DFT results

Task: estimate the DFT-r2SCAN result for the point defect H<sub>i</sub><sup>×</sup> in cesium sodium yttrium chloride [No. 225] (30-atom cell, from the pure elements) (remark: doubtful: it includes the strain energy of another functional's geometry).
Answer: ΔE<sub>f</sub> 2.43 eV